Computed values

Calculations on the recoil ejection of O from the surface of chlorinated monoclinic HfO2(-111) bearing 2.3 terminal Cl/nm² and 6.9 μ-Cl/nm² (kick 25° from the outward normal at a random open azimuth to the O atom, which has 3 O-Hf bonds to the surface and lies 2.20 Å below the highest atom, 1.31 nm² cell at 0 K, one trajectory after a recoil of 11.75 eV) with r²SCAN molecular dynamics yield a potential energy gain after 5.37 fs of 1.38 eV, a potential energy gain after 10.55 fs of 4.70 eV, a potential energy gain after 17.28 fs of 7.45 eV, a potential energy gain after 27.72 fs of 9.05 eV, a potential energy gain after 42.41 fs of 9.72 eV and a potential energy gain after 54.99 fs of 10.08 eV.

Calculations on the band of the bend of OH bonded to Si and Zn (one mode per cell) at the reacting site before the step Zn-O-H* + Hf(NMe2)4 → Zn-O-Hf(NMe2)3* + HNMe2 (earlier: ZnMe2 binds at O-H and loses Me as CH4, then H2O replaces the grafted group's Me with OH, releasing CH4) on (101) surface of α-cristobalite SiO2 with 4.9 Q³ silanols/nm² (1.6 nm² cell) with PBEsol (remark: not checked against measurements) yield a per-cell infrared absorption intensity for light polarized normal to the surface of 26 km/mol.